crystal, symmetry, functional, remark, mean electron mass [m_e]
BeHg2Te3, Cmc21, HISS, -, 0.10
SnZnSe2, P63mc, r²SCAN, -, 0.40
SrCd2F6, P-31m, LDA, -, 0.52
ScGaAlN3, P3m1, LDA, -, 0.45
Sc3Al2GaN6, P3m1, r²SCAN, -, 0.29
MgAl2Te4, R-3m, LDA, -, 0.14
ordered MgS0.2Te0.8, I-4, HSE06, -, 0.19
MgCd2ZnO4, R3m, r²SCAN, -, 0.18
BeHgGe2P4, I-4, MS0, doubtful, 0.30
GaAl2As3, Pmn21, r²SCAN, doubtful, 0.33
KNaZrCl6, I-4, r2SCAN+D3(BJ)-ATM, doubtful, 2.46
KCdSb, P63/mmc, mBJ, -, 0.08
Cs4Au2BiSb, Amm2, r²SCAN, -, 0.65
Cs2GeP2, Ibam, PBEsol+D3, -, 0.79
MgPb2ZnTe4, R3m, PBEsol, -, 0.45
scheelite-type CaMoO4, I41/a, PBEsol, -, 2.67